Calculated properties

| crystal | case | method | remark | thermochemical threshold at 0 K [eV] |
|---|---|---|---|---|
| the gas-phase ion-pair formation e⁻ + S(OtBu)2 → S(OtBu)⁻ + OtBu⁺ (rearranged) + e⁻ | - | ωB97M-V//ωB97X-D3(BJ) | not checked against measurements | 7.01 |
| gas-phase ion-pair formation e⁻ + Te(NH2)(NHtBu) → Te(NHtBu)⁺ + NH2⁻ + e⁻ | - | ωB97M-V//ωB97X-D3(BJ) | not checked against measurements; a ground state's spin is unsure; spin-contaminated | 9.09 |
| gas-phase dissociative ionization e⁻ + Sc(NH2)(OEt)2 → Sc(OEt)2⁺ + NH2 + 2 e⁻ | - | ωB97M-V//ωB97X-D3(BJ) | not checked against measurements | 9.84 |
| gas-phase ion-pair formation e⁻ + SeH(hmds) → SeH⁻ + hmds⁺ (rearranged) + e⁻ | hmds: bis(trimethylsilyl)amido | r2SCAN-D4//ωB97X-D3(BJ) | not checked against measurements | 6.00 |
| the gas-phase ion-pair formation e⁻ + YH(tBu)2 → Y(tBu)2⁺ (rearranged) + H⁻ + e⁻ | - | PBE0-D3(BJ)//ωB97X-D3(BJ) | not checked against measurements | 7.17 |
| gas-phase dissociative ionization e⁻ + Sb(SiMe3)Cl2 → SbCl2⁺ + SiMe3 + 2 e⁻ | - | CCSD(T)//ωB97X-D3(BJ) | not checked against measurements | 10.82 |
| gas-phase dissociative electron attachment e⁻ + Ag(dmae) → Ag⁻ + dmae | dmae: 2-dimethylaminoethoxo | CCSD(T)//ωB97X-D3(BJ) | not checked against measurements | 1.07 |
| gas-phase ion-pair formation e⁻ + P(NH2)(NHtBu)2 → P(NHtBu)2⁺ + NH2⁻ + e⁻ | - | PBE0-D3(BJ)//ωB97X-D3(BJ) | not checked against measurements | 7.97 |
| gas-phase dissociative electron attachment e⁻ + InMe2(NC4H8) → InMe2⁻ + NC4H8 | ligand: pyrrolidino | CCSD(T)//ωB97X-D3(BJ) | not checked against measurements | 1.46 |
| reaction SiCl2(thf)(g) + e⁻ → SiCl(thf)⁻(g, loosely bound fragments) + Cl(g) | thf: tetrahydrofuran | CCSD(T)//ωB97X-D3(BJ) | not checked against measurements | 3.66 |
| gas-phase ion-pair formation e⁻ + Y(NHMe)3 → Y(NHMe)2⁺ + NHMe⁻ + e⁻ | - | B2GP-PLYP-D3(BJ)//ωB97X-D3(BJ) | not checked against measurements | 8.72 |
| the gas-phase ion-pair formation e⁻ + Sc(iPr)Cl2 → Sc(iPr)Cl⁺ + Cl⁻ + e⁻ | - | r2SCAN-D4//ωB97X-D3(BJ) | not checked against measurements | 7.56 |